DFT results

r²SCAN run on thulium zirconium antimonide TmZrSb in I4/mmm, tetragonal finished: nearest-neighbour spacing d(Zr–Zr) = 3.00 Å, minimum Zr–Sb interatomic distance = 3.07 Å, minimum Tm–Sb interatomic distance = 3.08 Å